Computed values

| compound | space group | case | theory | remark | result |
|---|---|---|---|---|---|
| trigonal HfZrO | P3m1 | - | vdW-DF-cx | - | DOS near EF (about ±0.4 eV) 0.305 states/eV per atom |
| monoclinic Cs₆AgAu₃I₂ | C2 | - | PBE0 | doubtful: it includes the strain energy of another functional's geometry | mixing energy relative to Cs₃Au₂I and Cs₃Ag₂I in the C2/c structure 0.742 meV per atom |
| tetragonal copper monoxide | P4₂/mmc | Pd(Cu) center, 5% Pd | optB88-vdW | - | DOS near EF (about ±0.4 eV) 0.548 states/eV per atom |
| orthorhombic Hf₂Nb₂CN₂ | Imm2 | V(Nb)⁰ center (5-fold site), 35-atom cell | HISS | - | DOS near EF (about ±0.4 eV) 0.327 states/eV per atom |